| formula | space group | method | remark | energy ħω_pl of the lowest plasma resonance (highest-conductivity or mean polarisation) [eV] |
|---|---|---|---|---|
| Ca2In2N | R-3m | r²SCAN+rVV10, for the best-conducting or the mean polarisation | above a zero of ε1 at 1.05 eV that is too damped to count | 7.25 |